the third transition state in the aqueous cleavage of the Sc-O bond of Sc(OH)F(H2O)-OSc(OH)2(H2O) (a cluster model of Sc2O3) by HF2⁻, 3 further explicit waters, etchant at 1 mol/L, a path on which the metal first binds the new group; at this point: 2 H transfers
functional: B3LYP-D4/C-PCM
Sc–O distance to the leaving group: 2.292 angstrom
modulus of the imaginary frequency ωi: 868 cm-1